With hybrid DFT (HSE06), we obtain for the Na_C defect in 3C-SiC (F4̄3m) a shortest Na–Si separation, defect charge +3 of 2.35 Å, a Na displacement from the ideal lattice site, charge state +3 of 0.95 Å, a shortest Na–Si separation, defect charge +2 of 2.31 Å, a Na displacement from the ideal lattice site, charge state +2 of 0.93 Å, a shortest Na–Si separation, defect charge +1 of 2.35 Å and a Na displacement from the ideal lattice site, charge state +1 of 0.95 Å.

Calculations on gaseous ZnMe(SH) (name: methyl(sulfanyl)zinc) with ωB97M-V//ωB97X-D3(BJ) yield a proportion of Zn 4s character in the extra electron's orbital in the optimised anion structure of 43 %, a proportion of C 2p character in the extra electron's orbital in the optimised anion structure of 10 %, a proportion of S 3p character in the extra electron's orbital in the optimised anion structure of 10 %, a proportion of C 2s character in the extra electron's orbital in the optimised anion structure of 4 %, a residual weight of the relaxed anion's extra-electron orbital after projecting out the occupied free-atom shells of 32 % and a root-mean-square (RMS) radius of the orbital occupied by the extra electron in the geometry-optimized anion of 2.5 Å.

Calculations on HCl(ads) + O(ads) → OH(ads) + Cl(ads) on Si-terminated tetragonal MoSi₂(112) with r2SCAN+rVV10//rev-vdW-DF2 (remark: the same calculation in rev-vdW-DF2 missed its lab check; the surface itself rearranges; the top lies below the separated reactants or products) yield an activation energy relative to the separately adsorbed reactants of -0.08 eV.

With DFT (r2SCAN), we obtain for a Ga atom (bonded to 4 O; 3.86 Å from the defect) at an O vacancy holding two H (charge +2; as one H on metal and a hydroxyl; the missing O was bonded to 1 In and 3 Ga; nearest metals Ga at 1.9 Å, Ga at 2.2 Å, Ga at 2.3 Å, In at 2.5 Å and Ga at 3.6 Å) in a-InGaO (In:Ga = 1:5) (remark: not checked against measurements; a learned potential made the glass; without the cell's charged background, about 0.2 eV higher per unit of positive charge; with the core hole its sign may differ) a Ga 1s BE shift (initial state only) vs. mean Ga BE of the defect-free film of 0.21 eV and a defect-induced initial-state shift in the Ga 1s binding energy of the same atom of 0.04 eV.

With ωB97M-V//ωB97X-D3(BJ), we obtain for gaseous ZnMe(iPr) (name: isopropyl(methyl)zinc) a VIE of 8.65 eV.

Calculations on the reaction O-H* + AsH3 → O-AsH2* + H2 on amorphous Al₂O₃ with 7.2 OH/nm² (1.11 nm² cell) with ωB97M-V//r2SCAN+rVV10 (remark: r2SCAN+rVV10 missed its lab check on barriers; a lower path may exist; one patch of a glass that a learned potential made; the slab has a lower form) yield an activation energy Ea referenced to the adsorbed state of 2.23 eV and a transition-state energy relative to the separated reactants of 1.82 eV.

Calculations on the reaction O-H* + Ir(acac)3 → O-Ir(acac)2* + Hacac (Ir(acac)3 = tris(acetylacetonato)iridium) at a full inhibitor layer of (dimethylamino)trimethylsilane (bound by SiMe3(NMe2) + H* → SiC3H9* + C2H7N; 2.8 per nm²) on amorphous SiO₂ with 4.1 OH/nm² (1.45 nm² cell, gas at 10 Pa) with transition-state theory on rev-vdW-DF2//r2SCAN+rVV10 (remark: not checked against measurements; crowded by its periodic images; from a constrained structure, not a true saddle; one patch of a glass that a learned potential made; the slab has a lower form; with estimated vibrations) yield an Arrhenius activation energy for reaction from the adsorbed state (250 °C) of 5.00 eV and a log10 of the rate constant from the adsorbed state in s⁻¹ at 250 °C of -37.7.

With DD-PBE0, we obtain for (O₂)_i in a-InGaO (In:Ga = 1:1) (mean over sites beside voids, Fermi level at the conduction band minimum, against O2 gas) (remark: a learned potential made the glass; not checked against measurements, and a related check on crystals missed; without dispersion) an energy of formation for charge state 0 of 1.23 eV, an energy of formation for charge state -1 of 0.16 eV and an energy of formation for charge state -2 of -0.73 eV.

With hybrid DFT (HSE06), we obtain for Ca₂Pd₂Ag (Immm) (r2SCAN structure, axes a < b < c) a Fermi velocity averaged over the Fermi surface of 9.58 ×10⁵ m/s.

Calculations on Pd at the coincidence-type interphase boundary between (111)-oriented Cu and (0001)-oriented, Ta-terminated trigonal Ta₂N (one solute atom per 0.72 nm², matched at 13:9 surface cells, rotated by 13.9°, Ta2N strained by -1.2% and -1.2%) with DFT (r2SCAN) (remark: this method missed its lab check; an idealized interface, with no sites tried inside the Ta2N; the conductor would break within itself first) yield a ΔW_sep per solute atom (Rice-Wang), solute on the Ta₂N fracture surface, negative for embrittlement of -0.39 eV and a W_sep(segregated) − W_sep(clean) per unit area, solute on the Ta₂N fracture surface of -0.09 J/m2.

Calculations on a Ga atom (bonded to 4 O; 2.43 Å from the defect) at interstitial H (charge +1; as a hydroxyl; nearest metals Ga at 2.4 Å, Zn at 2.5 Å, In at 2.9 Å, Zn at 2.9 Å and Zn at 3.0 Å) in InGaZnO₄ (amorphous, low density, 5.24 g/cm³) with DFT (r2SCAN) (remark: not checked against measurements; a learned potential made the glass; includes a lasting rearrangement of the glass; without the cell's charged background, about 0.2 eV higher per unit of positive charge; with the core hole its sign may differ) yield a Ga 1s BE shift (initial state only) vs. mean Ga BE of the defect-free film of 0.36 eV and a defect-induced initial-state shift in the Ga 1s binding energy of the same atom of 0.31 eV.

Calculations on a Zn atom (bonded to 5 O at 1.92 to 2.35 Å) in amorphous phase of In-Ga-Zn-O with 3:1:1 cation stoichiometry (defect-free, quenched sample 2) with r2SCAN with semicore states (remark: such values missed their lab check; a learned potential made the glass) yield a ⁶⁷Zn NQCC (C_Q) of -25.7 MHz.